First-principles data

## La2GaAl2Si3 [Pm]
r2SCAN results
density of states within about 0.4 eV of the Fermi level: 0.402 states/eV per atom

## CaNi5Al7 [Imm2], neutral Ni vacancy (next to 6 Al and 4 Ni), 26-atom cell
r2SCAN results
density of states within about 0.4 eV of the Fermi level: 0.452 states/eV per atom

## NbMoNi2Al4 [P-4m2], neutral Mo-on-Al antisite (Mo_Al) (next to 4 Al, 2 Mo, 2 Nb and 4 Ni), 32-atom supercell
PBEsol results
density of states within about 0.4 eV of the Fermi level: 0.838 states/eV per atom

## Au3Ag [I4/mmm], substitutional Li on the Au site (Li_Au) (site 1 of 2), 1/24 substitution
r2SCAN+rVV10+SOC results
density of states within about 0.4 eV of the Fermi level: 0.279 states/eV per atom

## Ge2Sn3C3 [Pm]
PBEsol results
density of states within about 0.4 eV of the Fermi level: 0.108 states/eV per atom

## Hf3S5Te [P3m1], substitutional I on the S site (I_S) (site 3 of 5), 1/20 substitution
r2SCAN+D3(BJ) results
density of states within about 0.4 eV of the Fermi level: 0.255 states/eV per atom

## HfZr2N3 [P-6m2], neutral Zr monovacancy (V_Zr) (site 3 of 3), 48-atom supercell
mBEEF results
density of states within about 0.4 eV of the Fermi level: 0.249 states/eV per atom

## Y3Cu2Ga7 [R-3m]
PBEsol results
density of states within about 0.4 eV of the Fermi level: 0.341 states/eV per atom